Compound, Symmetry, Functional, Enthalpy of formation [eV/atom]
ordered Ta0.5Nb0.5C, "R3m, No. 160", r²SCAN, -0.67
MnNi5, Cmmm, r2SCAN+rVV10, -0.14